DFT results

r2SCAN+U with spin-orbit coupling run on monoclinic FeCrB₂O₆ (P2₁/c) finished: magnetic canting angle θ = 0.70 degrees, net canted moment per magnetic ion = 0.048 μ_B
r2SCAN+U with spin-orbit coupling run on Sr2CrOsO6 (P21/m) finished: magnetic canting angle θ = 0.09 degrees, net canted moment per magnetic ion = 0.005 μ_B
r2SCAN+U with spin-orbit coupling run on orthorhombic FeTlO₃ (Pnma) finished: magnetic canting angle θ = 0.58 degrees, net canted moment per magnetic ion = 0.047 μ_B